Relaxed structures from a DFT study of Be on Al's site next to Ti on Al's site in AlN (P63mc)

They can include metastable forms, forms that only their symmetry keeps from distorting, and reference structures, such as a clean host or a free molecule. Many lattices were held, and may come from another functional. Learned potentials proposed many of the starting structures, and made any amorphous part.

A supercell with the defect (78 Al, 1 Be, 80 N and 1 Ti atoms), relaxed in r2SCAN:
160
Lattice="-12.4285 0 0 6.2142 -5.3817 9.9579 -1.5536 13.4542 0" pbc="T T T"
Al -3.102 1.793 0.002
Al -10.875 4.473 0
Al -4.658 4.488 0
Al -1.55 4.475 0.002
N -10.908 -0.878 1.881
N -7.724 -0.864 1.885
N -4.654 -0.893 1.899
N -1.561 -0.892 1.901
N -9.318 1.795 1.902
N -6.204 1.805 1.9
N -3.108 1.797 1.903
N -0.008 1.799 1.902
N -10.875 4.481 1.901
N -7.765 4.482 1.898
N -4.658 4.488 1.899
N -1.557 4.482 1.903
N -9.319 7.165 1.897
N -6.214 7.174 1.896
N -3.106 7.175 1.899
N -0.004 7.16 1.901
N -10.882 9.812 1.886
N -7.77 9.866 1.898
N -4.661 9.867 1.899
N -1.555 9.862 1.904
Ti -10.899 11.674 2.392
Al -10.884 0.916 2.47
Al -7.757 0.938 2.492
Al -4.656 0.9 2.491
Al -1.555 0.899 2.49
Al -9.32 3.59 2.488
Al -6.208 3.597 2.494
Al -3.109 3.589 2.495
Al -0.003 3.588 2.489
Al -10.875 6.272 2.492
Al -7.763 6.273 2.488
Al -4.659 6.28 2.491
Al -1.561 6.272 2.494
Al -9.3 8.944 2.493
Al -0.03 8.94 2.492
Al -6.21 8.966 2.488
Al -3.111 8.967 2.49
Al -7.737 11.653 2.492
Al -4.657 11.66 2.488
Al -1.573 11.659 2.47
N -9.323 -1.793 4.359
N -6.212 -1.797 4.386
N -3.109 -1.797 4.39
N -0.004 -1.795 4.38
N -7.765 0.9 4.387
N -4.661 0.896 4.391
N -1.555 0.898 4.392
N 1.554 0.903 4.38
N -9.318 3.591 4.39
N -6.212 3.592 4.396
N -3.111 3.591 4.397
N 0 3.591 4.391
N -7.766 6.279 4.384
N -4.66 6.28 4.388
N -1.557 6.28 4.396
N 1.556 6.28 4.392
N -9.318 8.967 4.387
N -6.215 8.968 4.383
N -3.11 8.967 4.394
N -0.002 8.966 4.387
Al -7.75 -0.888 4.978
Al -4.657 -0.897 4.983
Al -1.558 -0.898 4.978
Al 1.532 -0.884 4.97
Al -9.323 1.799 4.978
Al -6.209 1.799 4.983
Al -3.108 1.795 4.983
Al -0.002 1.797 4.977
Al -7.766 4.492 4.989
Al -4.661 4.494 4.994
Al -1.554 4.485 4.984
Al 1.555 4.485 4.982
Al -9.314 7.168 4.989
Al -6.213 7.175 4.984
Al -3.114 7.173 4.993
Al 0 7.169 4.985
Al 1.555 9.846 4.978
Al -7.76 9.86 4.989
Al -4.666 9.862 4.987
Al -1.559 9.866 4.977
N -6.209 -3.595 6.883
N -3.113 -3.594 6.885
N 0.002 -3.587 6.875
N 3.109 -3.586 6.868
N -7.768 -0.902 6.87
N -4.662 -0.9 6.88
N -1.555 -0.9 6.878
N 1.557 -0.897 6.865
N -6.214 1.792 6.88
N -3.109 1.794 6.882
N 0.001 1.793 6.877
N 3.11 1.795 6.877
N -7.766 4.493 6.886
N -4.663 4.494 6.898
N -1.553 4.484 6.883
N 1.556 4.485 6.881
N -9.313 7.174 6.885
N -6.211 7.174 6.869
N -3.115 7.173 6.897
N 0.003 7.175 6.883
Al -6.212 -1.804 7.474
Al -3.11 -1.803 7.473
Al 0 -1.794 7.466
Al 3.107 -1.795 7.468
Al -7.768 0.895 7.469
Al -4.661 0.894 7.471
Al -1.554 0.895 7.468
Al 1.556 0.899 7.466
Al -6.219 3.588 7.471
Al -3.109 3.59 7.47
Al 0.003 3.588 7.47
Al 3.113 3.594 7.474
Al -7.747 6.291 7.513
Al -4.683 6.293 7.521
Al -1.554 6.279 7.471
Al 1.563 6.28 7.475
Al -6.214 8.944 7.512
Al -3.109 8.974 7.469
Al 0.001 8.97 7.469
Al 3.112 8.967 7.474
N -4.66 -4.547 9.397
N -1.547 -4.474 9.367
N 1.556 -4.481 9.368
N 4.657 -4.482 9.369
N -6.213 -1.808 9.372
N -3.109 -1.808 9.372
N 0.004 -1.789 9.364
N 3.107 -1.794 9.365
N -4.661 0.89 9.371
N -1.554 0.895 9.368
N 1.557 0.9 9.365
N 4.661 0.889 9.367
N -6.219 3.577 9.37
N -3.111 3.59 9.372
N 0.002 3.59 9.37
N 3.118 3.596 9.372
N -7.713 6.309 9.397
N -4.703 6.305 9.429
N -1.554 6.283 9.372
N 1.567 6.283 9.373
Al -4.679 4.497 9.916
Be -6.233 7.186 9.91
Al -3.124 7.186 9.915
Al -6.193 -3.625 9.954
Al -3.131 -3.623 9.952
Al 0.003 -3.582 9.955
Al -1.557 -0.905 9.955
Al -6.216 1.787 9.957
Al -3.11 1.791 9.954
Al 0.001 1.793 9.955
Al 3.113 1.8 9.956
Al -1.554 4.487 9.952
Al 1.562 4.489 9.956
Al 4.678 4.522 9.953
Al 0.009 7.178 9.954
Al 3.149 7.175 9.953
